First-principles data

Formula & Symmetry & System & Method & E$_f$ [eV] \\
\hline
rhombohedral perovskite LaGaO$_3$ & - & neutral La-site vacancy (V$_{\mathrm{La}}$), La-rich regime & r²SCAN & 13.42 \\
cubic Hf$_6$In$_2$N & #225 & neutral N-site vacancy (V$_{\mathrm{N}}$), N-rich regime & r²SCAN & 3.36 \\
TiNb5C6 & C2/m & neutral C vacancy, C-rich & PBEsol & 0.11 \\
monoclinic SrCaCrNbO$_6$ & #7 & neutral O-site vacancy (V$_{\mathrm{O}}$), O-rich regime & r2SCAN+U & 6.04 \\
orthorhombic WSiO$_5$ & #62 & neutral O-site vacancy (V$_{\mathrm{O}}$), O-rich regime & r²SCAN & 4.75 \\
Cd5TeSe4 & P3m1 & neutral Cd vacancy, Cd-rich & r2SCAN+rVV10 & 1.96 \\
monoclinic AgGaSeS & #9 & neutral Ag-site vacancy (V$_{\mathrm{Ag}}$), Ag-rich regime & r2SCAN+rVV10 & 0.78 \\
orthorhombic LuAuAl & #62 & neutral Al-site vacancy (V$_{\mathrm{Al}}$), Al-rich regime & r²SCAN & 1.97 \\
rhombohedral ScGeTe$_3$ & #148 & neutral Ge-site vacancy (V$_{\mathrm{Ge}}$), Ge-rich regime & r2SCAN+rVV10 & 1.95 \\
tetragonal Cu$_2$ZnSiSe$_4$ & #121 & neutral Cu-site vacancy (V$_{\mathrm{Cu}}$), Cu-rich regime & r²SCAN & 0.06 \\
tetragonal BaCu$_4$S$_4$ & #87 & neutral Cu-site vacancy (V$_{\mathrm{Cu}}$), Cu-rich regime & r²SCAN & 1.10 \\
monoclinic ScTaO$_4$ & #12 & neutral Ta-site vacancy (V$_{\mathrm{Ta}}$), Ta-rich regime & r²SCAN & 14.50 \\
Cu2WSe4 & I-42m & neutral W vacancy, W-rich & r2SCAN+rVV10 & 3.70 \\
monoclinic InWO$_4$ & #13 & neutral O-site vacancy (V$_{\mathrm{O}}$), O-rich regime & r²SCAN & 3.35 \\
hexagonal MoSe$_2$ & #194 & neutral Se-site vacancy (V$_{\mathrm{Se}}$), Se-rich regime & HSE06+D3 & 3.25 \\
rhombohedral Ag$_2$ZrTeO$_6$ & #148 & neutral O-site vacancy (V$_{\mathrm{O}}$), O-rich regime & HSE06 & 2.49 \\